formula	symmetry	case	theory	result
tungsten mononitride	No. 186	-	r²SCAN+rVV10	calculated band gap 0.0 eV
(0 0 1) CaBi2 surface	No. 63	t_film = 9.0 Å	PBEsol	surface energy 0.6 J/m²
(11-20) AgIn surface	No. 187	t_film = 6.3 Å	PBEsol	mean distance to the nearest neighbour 2.773 Å; distance between the film's outermost nuclei 4.634 Å; shortest distance between two atoms 2.749 Å
ordered W0.5Mo0.5Se2	No. 187	Fe replacing Mo (Fe_Mo), 1/4 substitution	rev-vdW-DF2	substitution energy 2.2 eV